Computed values

- ordered WGe0.6Si1.4 in Fmm2: MACE-MPA-0 (machine-learned potential) (remark: without LO-TO splitting) highest zone-center phonon frequency 372 cm⁻¹